According to r2SCAN meta-GGA, Sc2ZrGa4 in Immm has a log moment slope with log volume of -2.24 and a hydrostatic bulk modulus of 89.8 GPa. At the r2SCAN meta-GGA level, Ca3RuO6 in R-3 shows a log moment slope with log volume of 0.06 and a hydrostatic bulk modulus of 115 GPa. According to r2SCAN+U, Sr3CoFe2O9 in C2/m has a log moment slope with log volume of 0.27 and a hydrostatic bulk modulus of 149 GPa. At the r2SCAN meta-GGA level, MnFe3 in Pmm2 shows a log moment slope with log volume of 0.44 and a hydrostatic bulk modulus of 141 GPa. At the r2SCAN meta-GGA level, VMn5Ga4 in P4/mmm shows a log moment slope with log volume of 0.90 and a hydrostatic bulk modulus of 83.2 GPa. At the r2SCAN+U level, NiPt2O6 in P-31m shows a log moment slope with log volume of 0.01 and a hydrostatic bulk modulus of 156 GPa. At the r2SCAN meta-GGA level, MgTi2In3 in P4/mmm shows a log moment slope with log volume of 4.66 and a hydrostatic bulk modulus of 78.0 GPa. At the r2SCAN meta-GGA level, CuZrTiSe4 in Imma shows a log moment slope with log volume of 0.95 and a hydrostatic bulk modulus of 75.2 GPa. At the r2SCAN meta-GGA level, Ti5In2 in C2/m shows a log moment slope with log volume of 2.57 and a hydrostatic bulk modulus of 101 GPa. At the r2SCAN meta-GGA level, Ba5GaAl5 in P-6m2 shows a log moment slope with log volume of 1.55 and a hydrostatic bulk modulus of 28.7 GPa. At the r2SCAN meta-GGA level, FePt2 in P-62m shows a log moment slope with log volume of 0.26 and a hydrostatic bulk modulus of 231 GPa. According to r2SCAN meta-GGA, Ti4VIr3 in I4/mmm has a log moment slope with log volume of 22.3 and a hydrostatic bulk modulus of 217 GPa. According to r2SCAN meta-GGA, CrFe3B2 in Fmm2 has a log moment slope with log volume of 1.41 and a hydrostatic bulk modulus of 229 GPa. At the r2SCAN meta-GGA level, Ti6MnSe2 in P-62m shows a log moment slope with log volume of 4.20 and a hydrostatic bulk modulus of 126 GPa. According to r2SCAN+rVV10, anti-CdCl2-type Y2C has a log moment slope with log volume of 0.44 and a hydrostatic bulk modulus of 65.0 GPa. At the r2SCAN meta-GGA level, RbEuP4O12 in P21/c shows a log moment slope with log volume of 0.10 and a hydrostatic bulk modulus of 55.7 GPa.